Calculated properties

crystal, space group, system, functional, remark, result
transition state of the gas-phase ligand exchange Cu(Me-amd) + Al(CH3)3 → Cu(CH3) + Al(Me-amd)(CH3)2, -, "singlet path, step 2 of 2; Me-amd: N,N'-dimethylacetamidinate", ωB97X-D3(BJ), -, distance between the Al and N atoms that become bonded in the reaction 1.93 angstrom; Mayer bond index of the Al-N bond that the reaction creates 0.96
Cu(111) (clean surface), -, "reaction RuO4 → RuO4* (between the inhibitors) at a full inhibitor layer of butylphosphonic acid (bound by BuPO3H2 → PC4H10O3* + ½ H2; 5.4 per nm²), less one molecule per cell,, 1.48 nm² surface unit cell", optB88-vdW//r2SCAN+rVV10, "not checked against measurements; the adsorbed precursor is ionized, so this holds only at about one per cell; the inhibitors move aside, over an unknown barrier; the reference layer relaxed to a lower form; the top may be a constrained point on the way into the layer", surface reaction barrier starting from the adsorbed state 0.76 eV
bare monoclinic HfO2(-111), -, "band of the Mo-Cl stretch of Cl bonded to Mo (one mode per cell) at the reacting site after the step MoO2Cl2 → MoO2Cl* + Cl*, 1.3 nm² cell", r2SCAN+rVV10, not checked against measurements; the product may have lower forms, IR intensity per cell with the field normal to the surface 42 km/mol
bond scission in CHCCH* to give CHC* and CH* on the NiSi(111) slab terminated by Ni and Si and precovered with silicon at 10.4 atoms/nm², -, 1.16 nm² surface supercell, optB88-vdW//rev-vdW-DF2, not checked against measurements; the surface itself rearranges, ΔE_r (each adsorbed species calculated separately) -0.07 eV
adsorbate-free β-Si3N4(0001), -, "C atom (in C3H8Si; bonded to 3 H and Si; one of 2 alike) of reacted SiMe3Cl (split into C3H8Si (on N and Si), H (on N) and Cl (on Si)), coverage 0.67 × 10¹⁴ cm⁻²", PBEsol ΔSCF on r2SCAN+rVV10 geometries, "not checked against measurements; the surface is metastable, as it has a lower form; other products may be lower", C 1s core-electron binding energy shift (ΔCEBE) from the C site with 3 H and one Si as bonded neighbours in an isolated SiMe3Cl molecule -0.71 eV
"clean Si(001)-2×1, with one P atom just under the site", -, "reaction SiH2Cl2(g) → SiHCl2* + H* (dissociative adsorption) at the two atoms of one dimer (bare Si and bare Si), 2.36 nm² cell", transition-state theory on rev-vdW-DF2//r2SCAN+rVV10, r2SCAN+rVV10 missed its lab check on barriers, "log k (base 10, s⁻¹) referenced to the adsorbed state, T = 800 °C 10.7; log k (base 10, s⁻¹) referenced to the adsorbed state, T = 1000 °C 10.9"
polar orthorhombic ZrO2 (space group 29) with cation-site Sc at 6.25% and compensating O vacancies on 1.56% of the O sublattice, -, "fully relaxed, one Zr30Sc2O63 SQS, uniform switching through the tetragonal P4_2/nmc structure", r2SCAN, the same calculation in r2SCAN+rVV10 missed its lab check; real films switch at far lower fields, "E_c (intrinsic, max. path slope, forward) 8.4 MV/cm; homogeneous-switching coercive field from the path's steepest slope, backward 7.8 MV/cm"
Mg at the coincidence interface of Cu(111) with Ti-terminated TiN(111), -, "one solute atom per 0.66 nm², matched at 4:3 surface cells, rotated by 30°, TiN strained by -2.4% and -2.4%", r2SCAN, "not checked against measurements; an idealized interface, with no sites tried inside the TiN; the conductor would break within itself first", free-surface segregation energy of a solute from a substitutional site in bulk Cu to the Cu fracture surface (negative if bound) -0.60 eV
clean α-Al2O3(1-102), -, "etch step HCl(g) → Cl (on 1 Al) + H (on 1 O) (HCl splitting its H-Cl bond, starting over Al and O), surface unit cell of 1.22 nm²", r2SCAN+rVV10, not checked against measurements; no saddle was found; the barrier from the intact adsorbed state is unknown, activation barrier relative to the initial state 0.00 eV
ZnInGaO4 (indium gallium zinc oxide), R3m, Ag dopant on an In site, HSE06, less sure for a partly filled d or f shell; a charge may not be stable; the host's gap may be too narrow, (2+/+) double donor level above the valence band 0.28 eV; (2+/+) double donor level below the conduction band 2.75 eV
gas-phase reaction AlCpI2 → AlCp + I2, -, -, r2SCAN+rVV10//PBE0-D3(BJ), "the same calculation in ωB97M-V missed its lab check on main-group barriers; the saddle lies below the separated products; a bond opens before this saddle, over an unknown barrier", "transition-state enthalpy relative to reactants at 298 K, one step 250.9 kJ/mol"
heavily Ga-doped 4H-SiC (P6_3mc) with 2.78% substitution on the C sublattice (1.3×10²¹ cm⁻³), -, "periodic neutral impurity centers of 3m symmetry, hexagonal site with a first shell of 4 Si, pristine r2SCAN lattice vectors, non-SOC calculation", LAK on r2SCAN geometries, "not checked against measurements; another form is close in energy, and other methods may prefer it", "shift of the conduction band minimum on doping, referenced to the host atomic cores -0.022 eV; spectral weight retained by the conduction band edge 94 %; atom-projected weight of Ga at the conduction band edge E_C 4.0 %; minority-spin CBM minus majority-spin CBM 0.014 eV"
polar orthorhombic HfO2 (space group 29) with cation-site Fe at 6.25% and compensating O vacancies on 1.56% of the O sublattice, -, "fully relaxed Hf30Fe2O63 supercell, one special quasi-random structure", LDA, not checked against measurements, lattice parameter a 5.170 angstrom; lattice constant b 4.969 angstrom; lattice constant c 5.001 angstrom
Al_i in amorphous Y2Si2O7, -, Fermi level in the centre of the gap, r2SCAN, not checked against measurements; a learned potential made the glass, equilibrium charge state 3 e
Rh (rhodium), Fm-3m, Co replacing Rh at the peak of the γ-surface path for a 1/6[11-2] displacement on (111), PBEsol on r2SCAN geometries, not checked against measurements, "ΔE_seg (site adjacent to the fault plane, nearest position, negative = segregation favored) -0.025 eV"
SiH2CH3* → CH3* + SiH2* on the Si-terminated (10-11) surface of hexagonal MoSi2, -, -, harmonic transition-state theory on rev-vdW-DF2, "this method missed its lab check on barriers; the barrier may be far too high, as the path may not begin at the reactant's lowest pose", "log10 k_fwd (s⁻¹) at 200 °C 3.7; log10 k_fwd (s⁻¹) at 300 °C 5.2; log10 k_fwd (s⁻¹) at 400 °C 6.2; log10 k_b (s⁻¹ per site, unit coverages) at 300 °C 3.5"
Ru(0001) with a quarter monolayer of atomic oxygen adsorbed at hcp hollows in a (2×2) arrangement, -, "surface Ru atom (bonded to 9 Ru, and to F of the adsorbate; 1.2 Å below the adsorbate-free surface's top heavy atom) beside intact adsorbed BF3, coverage 0.99 × 10¹⁴ cm⁻²", r2SCAN on r2SCAN+rVV10 geometries, -, Bader atomic charge q(Ru) in the electronic ground state 0.16 e; q_Bader(Ru) with the core hole (hole charge included) -0.13 e
diamond cubic silicon, -, "interstitial Sc, charge +2, spin 1/2, about C3v symmetry, nucleus: Si with 4 Si at 2.35 to 2.47 Å and 1 Sc at 2.77 Å, 2.77 Å from the atom with the most spin, mean of 3 alike", r2SCAN on HSE06 geometries, the isotropic part lacks core polarization, Si-29 contact hyperfine constant 5.35 MHz; anisotropic part b of the silicon-29 hyperfine interaction (where A∥ = a + 2b) -1.32 MHz
"MoCl5 on (2×1) Si0.5Ge0.5(100) with the dimer dangling bonds saturated by chlorine, one Cl per dimer atom", -, "adsorbed as the whole molecule, 0.82 per square nanometre", HSE06-D3//r2SCAN+rVV10, not checked against measurements; one random arrangement of the alloy, adsorption energy (negative if bound) -0.53 eV
cleavage of the Ti(OH)–F bond in gas-phase TiF(OH), -, -, B2GP-PLYP-D3(BJ)//ωB97X-D3(BJ), not checked against measurements; a ground state's spin is unsure, bond cleavage energy at 0 K 6.66 eV
wurtzite gallium nitride, -, "Cr dopant on a Ga site, overall spin moment 3 μB when the defect charge is 0, 4 μB when it is -1", HISS, "from an extrapolated curve; such barriers missed their lab check, and real ones can be far lower", "height of the crossing point above the initial-state minimum in the configuration coordinate diagram, hole capture at q = -1 1.53 eV"
4H-silicon carbide, -, "Be dopant on a Si site, substitution at the 2b Wyckoff site, 4-fold coordinated by carbon, mean distance 1.89 Å, chemical potentials set to those of the pure elements", HSE06, a lower state may be missing; not checked against measurements, "formation energy with the Fermi level at midgap 2.75 eV; energetically most favorable charge state, Fermi level halfway between VBM and CBM -2 e; E_f(q = 0, E_F = E_VBM) 4.36 eV; E_f(q = -1, E_F = E_VBM) 4.76 eV; E_f(q = -2, E_F = E_VBM) 5.89 eV"
Si-O bond breaking by H3PO4 in the water-solvated Si(CH3)2(OH)-OSiH3 cluster model of a low-permittivity organosilicate, -, "extra explicit H2O: 3, etchant: 1 mol/L, pathway: direct, no adduct", PBE0-D3(BJ)/SMD//B3LYP-D4, this method missed its lab check, "relative Gibbs energy of the pre-reactive complex (25 °C, separated reactants as zero) 12.5 kJ/mol; Gibbs energy of activation Δ‡G at 25 °C referenced to the separated reactants (Si–O bond making and breaking, 2 hydrogen transfers) 93.4 kJ/mol; relative Gibbs energy of the post-reaction complex (25 °C, separated reactants as zero) 10.7 kJ/mol"
CH4 adsorbed on Si-terminated CoSi2(111), -, -, optB88-vdW//rev-vdW-DF2, the same calculation in rev-vdW-DF2 missed its lab check on binding energies, free energy of adsorption with harmonic vibrational contributions at 200 °C and 10 Pa 0.60 eV; free energy of adsorption with harmonic vibrational contributions at 300 °C and 10 Pa 0.74 eV; free energy of adsorption with harmonic vibrational contributions at 400 °C and 10 Pa 0.88 eV